First-principles data

Crystal; System; Method; Remark; Relaxation volume (charge +2, Fermi level at the valence band top) [Å³]; Relaxation volume (charge +2, Fermi level at the conduction band bottom) [Å³]; Slope of the formation energy with tensile biaxial strain in the (001) plane (charge +2, Fermi level at the valence band top) [meV/%]; Slope of the formation energy with tensile strain under uniaxial stress along [100] (charge +2, Fermi level at the valence band top, minimum over orientations) [meV/%]; Slope of the formation energy with tensile strain under uniaxial stress along [100] (charge +2, Fermi level at the valence band top, maximum over orientations) [meV/%]
4H-SiC; N_C–F_C pair, most favourable atomic arrangement for each defect charge; HSE06 hybrid DFT; "the pair may not be bound; not checked against measurements"; 1.5; 2.3; -49; -88; 103